Simulation summary

We ran r²SCAN on Zr₃Rh₂AuAl₃ in #189 and found that its interband ε2 (0.5 eV) is 9.9, its interband ε2 (0.75 eV) is 14, its interband ε2 (1 eV) is 38, its interband ε2 (1.25 eV) is 37, its interband ε2 (1.5 eV) is 40 and its interband ε2 (2 eV) is 25.